First-principles data

Mn4P2U (space group P42/mnm), (001) face, d_slab = 8.9 Å
functional: HSE06
remark: doubtful: it includes the strain energy of another functional's geometry
specific surface energy: 2.88 J/m²

Al3AsPSb (space group C2221), (100) face, d_slab = 8.7 Å
functional: r2SCAN
specific surface energy: 1.23 J/m²

HfNiPtZn (space group I-4m2), (100) face, d_slab = 4.0 Å
functional: HSEsol
remark: doubtful: it includes the strain energy of another functional's geometry
specific surface energy: 2.06 J/m²

tripotassium orthovanadate (space group I-42m), (100) face, d_slab = 13.9 Å
functional: PBEsol
specific surface energy: 0.36 J/m²

Sr2TeH2 (space group I4/mmm), (100) surface, 6.2 Å film
functional: r2SCAN
specific surface energy: 1.02 J/m²

molybdenum digermanide (space group P6222), (0001) face, d_slab = 6.7 Å
functional: r2SCAN
specific surface energy: 1.57 J/m²

columbium (space group Fd-3m), (111) face, d_slab = 6.6 Å
functional: PBEsol
specific surface energy: 2.62 J/m²
expt.: Nb (Im-3m): mean surface energy 2.1 J/m² (high temperature, near melting point)

CoNiZnGe (space group F-43m), (110) surface, 4.0 Å film
functional: PBEsol
specific surface energy: 1.38 J/m²

Al2CuNi (space group P4/mmm), (110) face, d_slab = 4.1 Å
functional: PBEsol
specific surface energy: 1.49 J/m²

MoTa (space group C2/m), (100) face, d_slab = 7.9 Å
functional: MS0
remark: doubtful: it includes the strain energy of another functional's geometry
specific surface energy: 3.11 J/m²

KRhSe2 (space group P-3m1), (11-20) face, d_slab = 9.6 Å
functional: LDA
remark: doubtful: it includes the strain energy of another functional's geometry
specific surface energy: 0.83 J/m²

LiNi2Si (space group Fm-3m), (110) surface, 9.7 Å film
functional: HISS
remark: doubtful: it includes the strain energy of another functional's geometry
specific surface energy: 1.32 J/m²

plumbic oxide (space group Pnma), (001) face, d_slab = 5.6 Å
functional: BEEF-vdW
remark: doubtful: it includes the strain energy of another functional's geometry
specific surface energy: 1.13 J/m²

Ba2NiP (space group R3m), (11-20) face, d_slab = 4.1 Å
functional: HSE06
remark: doubtful: it includes the strain energy of another functional's geometry
specific surface energy: 0.45 J/m²

NScTi (space group Pnma), (100) face, d_slab = 5.3 Å
functional: PET-OMAD-S (machine-learned potential)
remark: doubtful: the cells may differ in a second way, such as a distortion that only some of them made, so their differences needn't come from the stated change
specific surface energy: 1.65 J/m²

GaIn4Sc5 (space group P4/mmm), (101) face, d_slab = 9.4 Å
functional: r2SCAN
specific surface energy: 1.37 J/m²

Fe2Ir3Zn (space group P4/mmm), (101) face, d_slab = 5.2 Å
functional: MACE-MPA-0 (machine-learned potential)
specific surface energy: 2.12 J/m²

TiAuAl (space group P63/mmc), (11-20) surface, 6.6 Å film
functional: r2SCAN+D3(BJ)+SOC
remark: doubtful: it includes the strain energy of another functional's geometry
specific surface energy: 2.10 J/m²

Pd2AuGa2 (space group P4/mbm), (100) surface, 7.1 Å film
functional: HSE06
remark: doubtful: it includes the strain energy of another functional's geometry
specific surface energy: 1.43 J/m²

C2Zr3 (space group R-3m), (11-20) face, d_slab = 5.0 Å
functional: PBEsol
specific surface energy: 2.75 J/m²

As4MoV (space group Cm), (010) face, d_slab = 4.9 Å
functional: BEEF-vdW
remark: doubtful: it includes the strain energy of another functional's geometry
specific surface energy: 1.45 J/m²

Co5Pd3 (space group P3m1), (11-20) face, d_slab = 6.5 Å
functional: r2SCAN
specific surface energy: 1.92 J/m²

BaPdCl4 (space group Pbcn), (010) surface, 18.6 Å film
functional: r2SCAN+D3(BJ)
specific surface energy: 0.34 J/m²

AgSc6Te2 (space group P-62m), (10-10) face, d_slab = 6.7 Å
functional: PET-OMat-S (machine-learned potential)
specific surface energy: 0.78 J/m²